Computed values

We ran transition-state theory on optB88-vdW//r2SCAN+rVV10 on dicarbonyl(cyclopentadienyl)cobalt adsorbed on a full inhibitor layer of aniline (bound by aniline → C6H6N* + ½ H2; 5.4 per nm²), less one molecule per cell, on bare Cu(111) (1.48 nm² cell) (remark: not checked against measurements; with estimated vibrations) and found that its log10[k_des,mol (s⁻¹)] at 150 °C is 11.5 and its log10[k_des,mol (s⁻¹)] at 250 °C is 12.6.
When the reaction MoO2Cl2 → MoOCl2* + O* at a full inhibitor layer of butanethiol (bound by BuSH → C4H9S* + ½ H2; 5.0 per nm²), less one molecule per cell, on Mo(110) with a (2×1) array of threefold-coordinated O adatoms at a coverage of 0.5 ML (1.82 nm² cell, gas at 10 Pa) is calculated with transition-state theory on r2SCAN+rVV10 (remark: not checked against measurements; from a constrained structure, not a true saddle; the inhibitors move aside, over an unknown barrier; the product can fall back, so it assumes a further step that takes 1 s; the reference layer relaxed to a lower form; the top may be a constrained point on the way into the layer; with estimated vibrations), the base-10 logarithm of the per-site net rate in s⁻¹ at 250 °C, assuming no competing reactions is 0.4, the base-10 logarithm of the per-site net rate in s⁻¹ at 400 °C, assuming no competing reactions is -1.9 and the base-10 logarithm of the per-site net rate in s⁻¹ at 550 °C, assuming no competing reactions is -4.0.
We ran optB88-vdW//r2SCAN+rVV10 on the reaction HfCl4 → HfCl3* + Cl* at a full inhibitor layer of acetic acid (bound by AcOH → C2H3O2* + ½ H2; 5.2 per nm²) on bare cubic TaN(100), distorted (1.54 nm² cell) (remark: not checked against measurements; the ideal slab's distortion is peculiar to this cell) and found that its energy of the transition state with respect to the separated reactants is 1.32 eV and its E(adsorbed products) − E(separated reactants) is 1.22 eV.
We ran transition-state theory on rev-vdW-DF2//r2SCAN+rVV10 on the reaction N-[C6H12BO2]* + HfCl4 → N-HfCl3* + [C6H12BO2]Cl at a full inhibitor layer of pinacolborane (bound by HBpin + H* → BC6H12O2* + H2; 1.7 per nm²) on amorphous Si3N4 with 4.3 NH2 and 4.3 NH per nm² (1.16 nm² cell, gas at 10 Pa) (remark: not checked against measurements; an unconfirmed saddle; its edge-sharing tetrahedra may be unusually reactive; one patch of a glass that a learned potential made; the slab has a lower form; with estimated vibrations) and found that its base-10 logarithm of the per-site net rate in s⁻¹ at 150 °C, assuming no competing reactions is -7.3, its base-10 logarithm of the per-site net rate in s⁻¹ at 250 °C, assuming no competing reactions is -4.8 and its base-10 logarithm of the per-site net rate in s⁻¹ at 350 °C, assuming no competing reactions is -4.2.
We ran transition-state theory on optB88-vdW//r2SCAN+rVV10 on the reaction HfI4 → HfI4* (between the inhibitors) at a full inhibitor layer of (dimethylamino)trimethylsilane (bound by SiMe3(NMe2) → SiC5H14N* + ½ H2; 2.0 per nm²) on clean W(110) (1.48 nm² cell, gas at 10 Pa) (remark: not checked against measurements; from a constrained structure, not a true saddle; other bonds change too; the inhibitors move aside, over an unknown barrier; the top may be a constrained point on the way into the layer; with estimated vibrations) and found that its log10 of the back-reaction rate constant in s⁻¹ at 250 °C is -5.1.
We ran RPBE//r2SCAN+rVV10 on the reaction C5H14NSi* → CH3* + C4H11NSi* at a full inhibitor layer of (dimethylamino)trimethylsilane (bound by SiMe3(NMe2) → SiC5H14N* + ½ H2; 2.0 per nm²) on clean Co(0001) (1.47 nm² cell) (remark: r2SCAN+rVV10 missed its lab check on layers' densities and losses; the products may lie far above their lowest places) and found that its heat of reaction at the DFT energy level (ΔE), to adsorbed products is 0.72 eV.
When the reaction Mo(CO)6 → Mo(CO)5* + CO* at a full inhibitor layer of pivalic acid (bound by tBuCOOH → C5H9O2* + ½ H2; 3.9 per nm²), less one molecule per cell, on clean TiN(100) surface (1.78 nm² cell) is calculated with r2SCAN+rVV10, the Bader charge on the reacting Ti atom in the transition state is 1.91 e, the Bader charge on the reacting Mo atom in the transition state is 1.43 e and the Bader charge on the reacting C atom in the transition state is 0.76 e.
We ran transition-state theory on rev-vdW-DF2//r2SCAN+rVV10 on the reaction [C4H11O3Si]H* + HfCl4 → [C4H11O3Si]HfCl3* + HCl at a full inhibitor layer of butyltrihydroxysilane (bound by Si(nBu)(OH)3 → SiC4H11O3* + ½ H2; 5.1 per nm²) on clean Ru(0001) (1.57 nm² cell, gas at 10 Pa) (remark: not checked against measurements; with estimated vibrations) and found that its base-10 logarithm of the per-site net rate in s⁻¹ at 150 °C, assuming no competing reactions is -14.1, its base-10 logarithm of the per-site net rate in s⁻¹ at 250 °C, assuming no competing reactions is -11.6 and its base-10 logarithm of the per-site net rate in s⁻¹ at 350 °C, assuming no competing reactions is -9.8.
When the reaction CoCp(CO)2 → Co(C5H5)(CO)* + CO (CoCp(CO)2 = dicarbonyl(cyclopentadienyl)cobalt) at a full inhibitor layer of bis(dimethylamino)dimethylsilane (bound by SiMe2(NMe2)2 + H* → SiC4H12N* + C2H7N; 2.1 per nm²) on a-SiO2 with a surface OH coverage of 4.1 per nm² (1.45 nm² cell) is calculated with r2SCAN+rVV10 (remark: its electronic state is in doubt; one patch of a glass that a learned potential made; the slab has a lower form), the Co–O distance of the forming or breaking bond in the activated complex is 2.10 Å and the Co–C distance of the forming or breaking bond in the activated complex is 2.53 Å.
We ran transition-state theory on HSE06-D3(BJ)//r2SCAN+rVV10 on diethylzinc adsorbed on a full inhibitor layer of (dimethylamino)trimethylsilane (bound by SiMe3(NMe2) + H* → SiC3H9* + C2H7N; 2.5 per nm²), less one molecule per cell, on a-HfO2 with a surface OH coverage of 6.7 per nm² (1.19 nm² cell, gas at 10 Pa) (remark: not checked against measurements; one patch of a glass that a learned potential made; with estimated vibrations) and found that its common logarithm of the fraction of sites occupied by the intact molecule at equilibrium at 250 °C, disregarding reactions is -2.9.
We ran transition-state theory on HSE06-D3(BJ)//r2SCAN+rVV10 on the reaction C6H11* + H2O → C6H12O + H* at a full inhibitor layer of 3-hexyne (bound by hexyne + H* → C6H11*; 2.8 per nm²) on (0001) surface of wurtzite CoO bearing 5.7 bridging OH groups per square nanometre, representing cobalt native oxide (1.40 nm² cell, gas at 10 Pa) (remark: r2SCAN+rVV10 missed its lab check on layers' densities and losses; a higher saddle may lie on the way; a lower path may exist; includes a rearrangement of the surface; with estimated vibrations) and found that its base-10 logarithm of the per-site net rate in s⁻¹ at 150 °C, assuming no competing reactions is -17.2, its base-10 logarithm of the per-site net rate in s⁻¹ at 250 °C, assuming no competing reactions is -13.8, its base-10 logarithm of the per-site net rate in s⁻¹ at 350 °C, assuming no competing reactions is -11.4 and its base-10 logarithm of the per-site net rate in s⁻¹ at 450 °C, assuming no competing reactions is -9.7.
We ran transition-state theory on rev-vdW-DF2//r2SCAN+rVV10 on tetrakis(dimethylamido)hafnium adsorbed on a full inhibitor layer of butanethiol (bound by BuSH → C4H9S* + ½ H2; 6.5 per nm²) on clean NiAl(110) surface (0.92 nm² cell, gas at 10 Pa) (remark: not checked against measurements; crowded by its periodic images; with estimated vibrations) and found that its common logarithm of the fraction of sites occupied by the intact molecule at equilibrium at 250 °C, disregarding reactions is -10.8.
When the reaction Ru(EtCp)* + H2 → RuH* + EtCpH on amorphous MoO3 with 4.1 OH per nm² (a model of molybdenum's native oxide), carrying the product of O-H* + Ru(EtCp)(dmpd) → O-Ru(EtCp)* + Hdmpd (1.46 nm² cell, gas at 10 Pa) is calculated with transition-state theory on optB88-vdW//r2SCAN+rVV10 (remark: not checked against measurements; from a constrained structure, not a true saddle; one patch of a glass that a learned potential made; the precursor's own reaction is doubtful; with estimated vibrations), the log10 k_fwd (k_fwd in s⁻¹, adsorbed reactant) at 250 °C is -0.2.
We ran r2SCAN+rVV10 on MoOCl4 adsorbed on clean Rh(111) (0.99 nm² cell) (remark: a lower, reacted state exists; r2SCAN+rVV10's magnetism here may be an artefact) and found that its Δμ per cell on adsorption (positive for positive end outward) is -0.16 e Å, its adsorption-induced work function change is 0.28 eV, its zero-point energy correction to the adsorption energy is -0.01 eV and its harmonic entropy change of adsorption, ΔS_ads(250 °C, 1 bar) is -176 J/(mol K).
We ran r2SCAN+rVV10 on the reaction Mo(PhEt)2 → Mo(PhEt)* + PhEt (Mo(PhEt)2 = bis(ethylbenzene)molybdenum) on amorphous InGaZnO4 with 6.9 OH per nm² (1.16 nm² cell) (remark: this method missed its lab check on barriers; a lower path may exist; crowded by its periodic images; one patch of a glass that a learned potential made; the slab has a lower form) and found that its energy of the transition state with respect to the separated reactants is 0.12 eV.
We ran r2SCAN+rVV10 on the reaction O-H* + MoCl5 → O-MoCl4* + HCl at a full inhibitor layer of trimethoxy(propyl)silane (bound by Si(nPr)(OMe)3 + H* → SiC5H13O2* + CH4O; 2.3 per nm²), less one molecule per cell, on hydroxylated m-ZrO2(-111) slab carrying 4.5 bridging OH per nm² (1.33 nm² cell) (remark: other bonds change too) and found that its Bader charge on the reacting H atom in the transition state is 0.59 e, its Bader charge on the reacting Mo atom in the transition state is 2.23 e and its Bader charge on the reacting Cl atom in the transition state is -0.70 e.
When the reaction O-H* + MoO2Br2 → O-MoOBr2(OH)* on disordered RuO2 on Ru(0001) with an OH density of 3.8 nm⁻² (ruthenium native-oxide model) (1.57 nm² cell, gas at 10 Pa) is calculated with transition-state theory on rev-vdW-DF2//r2SCAN+rVV10 (remark: this method missed its lab check on sticking probabilities; a structure isn't fully relaxed; includes a change of the surface's moments; its electronic state is in doubt; one patch of a glass that a learned potential made; other bonds change too; the adsorbed molecule has a nearly broken bond; with estimated vibrations), the log10 k_fwd (k_fwd in s⁻¹, adsorbed reactant) at 250 °C is 6.1.
We ran optB88-vdW//r2SCAN+rVV10 on bis(ethylcyclopentadienyl)ruthenium adsorbed on a full inhibitor layer of (dimethylamino)trimethylsilane (bound by SiMe3(NMe2) + H* → SiC3H9* + C2H7N; 3.3 per nm²), less one molecule per cell, on Si0.5Ge0.5(100) with Si–Ge dimers each carrying OH on the Si and H on the Ge, the OH alternating sides along the row (1.22 nm² cell) (remark: not checked against measurements; one random arrangement of the alloy) and found that its molecular adsorption energy (negative if bound) is -1.23 eV.
When the reaction C11H19O2* + H2 → Hthd + H* at a full inhibitor layer of 2,2,6,6-tetramethyl-3,5-heptanedione (enol) (bound by Hthd + OH* → C11H19O2* + H2O; 1.8 per nm²) on a-Al2O3 with a surface OH coverage of 7.2 per nm² (1.11 nm² cell, gas at 10 Pa) is calculated with transition-state theory on r2SCAN+rVV10 (remark: this method missed its lab check on layers' densities and losses; a higher saddle may lie on the way; crowded by its periodic images; one patch of a glass that a learned potential made; the slab has a lower form), the base-10 logarithm of the per-site net rate in s⁻¹ at 150 °C, assuming no competing reactions is -21.5, the base-10 logarithm of the per-site net rate in s⁻¹ at 250 °C, assuming no competing reactions is -16.1, the base-10 logarithm of the per-site net rate in s⁻¹ at 350 °C, assuming no competing reactions is -12.9 and the base-10 logarithm of the per-site net rate in s⁻¹ at 450 °C, assuming no competing reactions is -10.7.
We ran transition-state theory on r2SCAN+rVV10 on the reaction Ru(cymene)(chd) → Ru(cymene)* + chd (Ru(cymene)(chd) = (1,3-cyclohexadiene)(p-cymene)ruthenium) on amorphous TiO2 with 4.1 OH per nm² (1.46 nm² cell, gas at 10 Pa) (remark: this method missed its lab check on sticking probabilities; a higher saddle may lie on the way; a lower path may exist; a spin crossing wasn't calculated; one patch of a glass that a learned potential made; the saddle covers only part of the step) and found that its activation energy for reaction out of the adsorbed state from the Arrhenius equation at 250 °C is 1.69 eV, its base-10 logarithm of the Arrhenius A factor for reaction from the adsorbed precursor state in s⁻¹ at 250 °C is 13.8, its log10 k_fwd (k_fwd in s⁻¹, adsorbed reactant) at 250 °C is -2.5, its log10 of the back-reaction rate constant in s⁻¹ at 250 °C is 8.4 and its log10 of the reactive sticking probability at 250 °C is -10.0.
When the reaction Ru(tmm)(CO)3 → Ru(tmm)(CO)2* + CO* (Ru(tmm)(CO)3 = tricarbonyl(trimethylenemethane)ruthenium) at a full inhibitor layer of aniline (bound by aniline → C6H6N* + H*; 2.7 per nm²), less one molecule per cell, on bare NiSi(010), in the setting Pnma, whose b is the shortest axis (1.13 nm² cell, gas at 10 Pa) is calculated with transition-state theory on rev-vdW-DF2//r2SCAN+rVV10 (remark: not checked against measurements; from a constrained structure, not a true saddle; the slab has a lower form; the top may be a constrained point on the way into the layer; with estimated vibrations), the log10 k_fwd (k_fwd in s⁻¹, adsorbed reactant) at 250 °C is 2.9, the log10 of the back-reaction rate constant in s⁻¹ at 250 °C is 0.8 and the log10 of the site-normalised forward rate (s⁻¹) at 250 °C, reverse step neglected is -4.1.